HfZr3Sn4Se16, sheet
functional: PBE
remark: doubtful: it includes the strain energy of another functional's geometry
energy of mixing from HfSnSe4 and ZrSnSe4 as such sheets: -0.017 meV/atom

Hf3ZrSn4Se16, sheet
functional: PET-MAD-S 1.6 (machine-learned potential)
energy of mixing from HfSnSe4 and ZrSnSe4 as such sheets: -0.303 meV/atom